DFT results

| Crystal | Symmetry | Method | Average DOS within approximately ±0.2 eV of the Fermi level [states/eV per atom] | Mean Fermi velocity ⟨vF⟩ [10⁵ m/s] | Shear modulus (VRH average) [GPa] | E_Hill [GPa] | Stiffness matrix element C11 [GPa] | Stiffness matrix element C12 [GPa] |
|---|---|---|---|---|---|---|---|---|
| CoAuAl2 | No. 225 | r2SCAN | 0.604 | 5.097 | 28.48 | 80.87 | 171.4 | 166.3 |